{"formula": "Sn8Pt3Pd", "sg": "#221", "xc": "LAK", "remark": "doubtful: it includes the strain energy of another functional's geometry", "ΔE_mix vs. Fm-3m PtSn2 and Fm-3m PdSn2 [meV atom⁻¹]": 5.448}